[DFT (PBEsol)] Mn2PCl [P3m1, No. 156], ferromagnetic order (remark: doubtful): formation energy = -0.06 eV/atom
[DFT-LDA] CdSnO2 [I4mm]: formation energy = -1.28 eV/atom
[DFT (PBEsol)] K2ZrWSe6 [P4/mmm]: formation energy = -0.70 eV/atom
[DFT-LDA] SnTaVS6, 2D sheet: formation energy = -0.76 eV/atom
[SevenNet-l3i5 (machine-learned potential)] Nb4Ni3P8 [P-4m2, No. 115]: formation energy = -0.78 eV/atom
[DFT (PBEsol)] TaNbMo2P4 [Pmm2, No. 25]: formation energy = -0.90 eV/atom
[PBE+U] Co2SiO5 [Cmc21, No. 36]: formation energy = -1.89 eV/atom
[PBE+U] Cd2Fe2O5 [Cc, No. 9]: formation energy = -1.51 eV/atom
[DFT (PBE)] FeCoB2 [I-4m2, No. 119]: formation energy = -0.38 eV/atom
[DFT (PBEsol)] In6O [R-3m, No. 166]: formation energy = -0.13 eV/atom
[MACE-MPA-0 (machine-learned potential)] MnFeSi4 [I422, No. 97]: formation energy = -0.25 eV/atom
[MACE-MPA-0 (machine-learned potential)] In2GaSb2P [Imm2, No. 44]: formation energy = -0.14 eV/atom
[PBE+D3(BJ)] Ca2CuSbO4 [P4/mmm, No. 123] (remark: doubtful: it includes the strain energy of another functional's geometry): formation energy = -1.74 eV/atom
[DFT (PBEsol)] TaNb2WRu2 [P4mm, No. 99]: formation energy = -0.20 eV/atom
[MACE-MPA-0 (machine-learned potential)] lanthanum yttrium oxide [R3c, No. 161]: formation energy = -3.63 eV/atom
[LAK] Al5BAs6 [P3m1, No. 156]: formation energy = -0.37 eV/atom
[SevenNet-0 (machine-learned potential)] EuSnNSb [P3m1] (remark: doubtful: it relaxed to a cell whose proportions differ from the given one's by over 8%): formation energy = -0.09 eV/atom
[DFT (PBEsol)] HfSiC2 [R3m]: formation energy = -0.03 eV/atom
[DFT-LDA] γ-pentatantalum trisilicide (remark: doubtful: it includes the strain energy of another functional's geometry): formation energy = -0.52 eV/atom [experimental value: Ta5Si3 (I4/mcm): formation enthalpy -76 kcal/mol, or -0.412 eV/atom (298 K)]
[rev-vdW-DF2] GaBS2 [P-6m2, No. 187]: formation energy = -0.45 eV/atom
[DFT (PBE)] Sr2ScNbO6 [Amm2, No. 38] (remark: doubtful: it includes the strain energy of another functional's geometry): formation energy = -3.07 eV/atom
[r²SCAN+rVV10] FeRhPtAl [Pmmm, No. 47] (remark: doubtful: it includes the strain energy of another functional's geometry): formation energy = -0.66 eV/atom
[DFT (PBE)] V3MnP3 [C2/m, No. 12]: formation energy = -0.76 eV/atom
[DFT-LDA] In2GaAlP4 [Pmm2, No. 25] (remark: doubtful: it includes the strain energy of another functional's geometry): formation energy = -0.33 eV/atom